Simulation summary

According to rev-vdW-DF2, B–O bond cleavage in adsorbed BO, leaving B* and O*, on NiAl(110) with mixed Al/Ni termination (remark: this method missed its lab check; the barrier may be too low, as DFT didn't follow the whole path) has an activation barrier from the adsorbed reactant of 1.43 eV. According to DFT-HSE06, H interstitial in amorphous In-Ga-O (In:Ga = 1:5) (180-atom model no. 6, E_F = E_CBM, chemical potential from ½H2) (remark: a learned potential made the glass; the activation energy is too high, to judge by measurements) has a lowest formation energy plus long-range migration barrier (charge +1) of 0.86 eV. At the DFT-HSE06 level, a Bi-for-La substitution (Bi_{La}) in hexagonal lanthanum oxide (most favourable atomic arrangement for each defect charge) (remark: not checked against measurements) shows a lowest principal value of the elastic dipole (positive if it expands the crystal) (charge +2, Fermi level at the valence band top) of -1.3 eV, a middle principal value of the elastic dipole (positive if it expands the crystal) (charge +2, Fermi level at the valence band top) of -1.2 eV and a highest principal value of the elastic dipole (positive if it expands the crystal) (charge +2, Fermi level at the valence band top) of 6.7 eV. According to r2SCAN ΔSCF, a metal with a share of the trapped electrons at interstitial H (charge -1; with two electrons trapped on metals) in low-density a-InGaZnO4 (ρ = 4.75 g/cm³) (remark: not checked against measurements; a learned potential made the glass; some sites may ionize in a larger cell; most sites include a lasting rearrangement of the glass; most sites are probably less stable than at charge +1) has a scatter (1σ) of the core-level Ga 2p binding-energy shift (over 5 sites where that is Ga) of 0.25 eV.